Computed values

| crystal | symmetry | case | functional | calculated band gap [eV] |
|---|---|---|---|---|
| Na$_{2}$CsNbO$_{4}$ | I-42m | (001) in-plane biaxial strain of -3%, no out-of-plane cell relaxation | BLYP+D3(BJ) | 4.2 |